monoclinic HfO2 in P2_1/c, No. 14, Ir(i), net spin 1 μB at charge +4 and 0 μB at charge +3; HISS (remark: an unsure charge correction; such values missed their lab check); vertical emission energy for recombination of a conduction band electron with the defect in charge state +4: 4.43 eV; vertical absorption energy for exciting an electron from the defect at charge +3 to the conduction band: 6.29 eV